clean InAs (110) facet, reaction P (adatom) + As (top layer) → P (top layer) + As (adatom) (an adatom's exchange into the top layer), 1.57 nm² supercell
functional: r²SCAN+rVV10
remark: not checked against measurements; a lower path may exist
activation barrier: 0.53 eV
reverse barrier: 0.53 eV
overall barrier (largest rise from any state to a later one): 0.53 eV

single silicon atom adsorbed on the Ru/Si-terminated (211) face of RuSi in the CsCl structure, ideal, unreconstructed surface
functional: RPBE + transition-state theory with r²SCAN vibrations
remark: the same calculation in r2SCAN missed its lab check on pure metals' adatoms; this ideal face wouldn't be stable in equilibrium
log10 of the defect's own diffusion coefficient in cm²/s at 300 °C (across [01-1]): -10.6

hafnon (HfO4Si), point defect H_{i}, in the q = -1 charge state
functional: r2SCAN meta-GGA
Bader charge of Hf (one atom 4.1 Å from the defect's centre): 2.72 e

freestanding ZrO2 membrane with (112) faces and 8 cation layers, derived from the tetragonal P42/nmc polymorph, H2O adsorbed on both surfaces at 4 per 37 Å² each, indexed to lattice parameters 3.6, 3.6 and 5.2 Å
functional: r²SCAN+rVV10
remark: this method missed its lab check; it may have no barrier to the lower form; only metastable
surface energy (mean of both faces, relative to the crystal and free H2O at 0 K): -0.6 J/m2
energy change from the bare film (per H2O taken up, negative if favorable): -1.480 eV

regular O site near the interface between amorphous InGaZnO4 and amorphous Al2O3 on top of it, 1.4 Å into the amorphous Al2O3 from interface 2, total charge +1, reaction: among the atoms of O-H, a step that breaks In-O, In-O, In-O, Zn-O, O-Al, O-H, Al-O and Al-O and forms In-O, In-O, In-O, O-Al, O-Al and O-H
functional: r2SCAN meta-GGA
remark: one path at one site in one model; a more direct path may be much lower; may include a change elsewhere in the stack; an end point may not be fully relaxed; the products have a lower arrangement; not checked against measurements
reverse barrier: 1.06 eV

polar o-phase (Pca21) Hf0.5Zr0.5O2 (111) film with 5 layers of metal ions and vacuum on both sides, pristine surfaces, applied biaxial strain -1.5%, c-axis polarization, Hf and Zr occupying alternate cation planes
functional: one-shot HSE06 on r²SCAN+rVV10 orbitals and geometries
remark: not checked against measurements; includes the effect of the field from its faces' net charge
excess energy per surface area (mean of both faces, relative to the equally strained crystal): 1.230 J/m²
energy relative to the bulk monoclinic (P21/c) phase without strain: 423.2 meV per cation

hydroxylated monoclinic HfO2(001) surface bearing 7.6 bridging OH/nm², after 0.9 OH/nm² were substituted by F, 1.05 nm² supercell
functional: HSE06//r²SCAN+rVV10
shift of the vacuum level from the unmodified surface (against the potential deep in the slab): 0.17 eV

interstitial O in amorphous In-Zn-O with an In/Zn atomic ratio of 2/1, at a site where it rests at charge 0 as a peroxide ion, with O bonded to In at 2.21 Å, In at 2.27 Å, In at 2.27 Å, and O bonded to In at 2.09 Å, In at 2.36 Å, In at 2.64 Å, Fermi level at the conduction band minimum, against ½O2
functional: DD-PBE0
remark: a learned potential made the glass; not checked against measurements, and a related check on crystals missed; a single hole may be bound too weakly; one site in one model
formation energy (charge -1): 0.33 eV